When a surface O atom (bonded to H and Si, and to Zr of the adsorbate; 0.3 Å below the adsorbate-free surface's top heavy atom) beside intact adsorbed ZrCl4 on SiO2 (amorphous, dried, strained and exposed Si, free OH: 1.4/nm²) (coverage 0.69 × 10¹⁴ cm⁻²) is calculated with PBEsol ΔSCF on r2SCAN+rVV10 geometries (remark: its lab check passed, but had no case like this; one small patch, and a learned potential made the glass; the surface is metastable, as it has a lower form; at best metastable, as a reacted form is lower), the O 1s binding energy (referenced to the vacuum level of the adsorbate-free surface, calibrated to one measured line) is 539.37 eV and the O 1s core-level shift with respect to the substrate line is 1.20 eV.